low-density a-InGaZnO4 (ρ = 4.75 g/cm³), O atom (bonded to 3 In at 2.08 to 2.11 Å), quenched structure 6, no defects; r2SCAN (remark: such values missed their lab check; a learned potential made the glass); quadrupole coupling C_Q of ¹⁷O 4.30 MHz; field-gradient asymmetry η 0.18